Simulation summary

Crystal & Space group & Case & Method & Remark & Result & experiment \\
\hline
TiW4SiB2 & I4/mcm & - & the RPA on formation and cohesion (on r2SCAN's orbitals) & from hcp Ti & formation energy by the RPA -0.45 eV per atom & - \\
titanium technetium oxide (TiTcO4) & P-42_1m & - & r2SCAN+U & - & energy of formation -2.5 eV/atom & - \\
Zn2GaSbN4 & I-4 & - & HSE06 hybrid DFT & - & computed least direct gap 1.81 eV & - \\
titanium silicide (Ti3Si7) & Cmcm & - & r2SCAN meta-GGA & - & volume 14 Å³/atom & - \\
G-phase MnAl12 & - & - & r2SCAN meta-GGA & - & volume 16 Å³/atom & - \\
aluminum hafnium selenide (Al2HfSe5) & C2/m & - & r2SCAN+rVV10 & - & density 5.18 g/cm³; energy above competing phases 17 meV/atom; cohesive energy 4.65 eV/atom & - \\
barium cobalt niobium nitride (BaCo2NbN3) & P2_1/m & - & r2SCAN meta-GGA & - & volume 14 Å³/atom & - \\
CsFeSe2 & C2/c & (111) surface & r2SCAN+rVV10 & - & surface energy 0.4 J/m2 & - \\
cobalt copper germanide (Co2CuGe3) & C2/m & - & r2SCAN meta-GGA & - & volume 14 Å³/atom & - \\
barium tungsten carbide (Ba8W8C15) & P1 & - & r2SCAN+rVV10 & the magnetic order is undecided & largest atomic moment 0.12 μB; magnetisation 0.00 T; size of the spin polarisation at Fermi level 13 % & - \\
yttrium iron boride (YFeB) & P4/nmm & - & r2SCAN meta-GGA & - & computed band gap 0.0 eV & - \\
Cr2GeC MAX phase & P6_3/mmc & (20-23) face & r2SCAN meta-GGA & - & surface energy 1.7 J/m2 & - \\
Fe-Pd compound Fe6Pd & I4/mmm & - & r2SCAN meta-GGA & - & largest atomic moment 3.14 μB; magnetisation 2.30 T; size of the spin polarisation at Fermi level 54 %; lead of parallel spins over the best other order 5 meV per magnetic atom & - \\
AlPO4 & P4_2/m & - & r2SCAN meta-GGA & - & density 2.13 g/cm³; energy above competing phases 314 meV/atom; cohesive energy 5.60 eV/atom & AlPO4 (berlinite, P3121): density 2.62 g/cm³ (calculated from X-ray cell) \\
copper tungsten sulfide (Cu2WS7) & P2_1 & - & r2SCAN+D4 & - & shear modulus 11 GPa; Young's modulus 27 GPa & - \\
niobium carbide (Nb3C) & Pmn2_1 & - & r2SCAN meta-GGA & - & net moment 0.0 μB/atom & - \\
LiBO2 & Pna2_1 & - & r2SCAN meta-GGA & - & energy of formation -2.6 eV/atom & LiBO2 (P21/c): formation enthalpy -243.4 kcal/mol, or -2.639 eV/atom (298 K, solution calorimetry) \\
aluminum rhodium selenide (Al2RhSe5) & Pbam & - & r2SCAN+rVV10 & - & volume 23 Å³/atom & - \\
Zr2SnO5 & P21/m & - & r2SCAN+rVV10 & - & energy of formation -3.0 eV/atom & - \\
NaSrGeNbO6 & R3 & - & r2SCAN meta-GGA & - & energy of formation -2.6 eV/atom & - \\
silver platinum selenide (Ag4PtSe3) & P2_1/c & compare: mixture & DFT (PBEsol) & - & volume in PBEsol 19.21 Å³ per atom; formation energy in PBEsol -0.105 eV per atom & - \\
Cu7O4(AsO4)F4 & Fdd2 & - & HSE06 hybrid DFT & - & computed band gap 1.6 eV & - \\
silver tungsten oxide (Ag2W6O19) & Cmc2_1 & - & HSE06 hybrid DFT & - & net moment 0.0 μB/atom & - \\
niobium vanadium nitride (NbVN2) & P6_3/mmc & - & DFT (PBEsol) & - & bulk modulus 314 GPa & - \\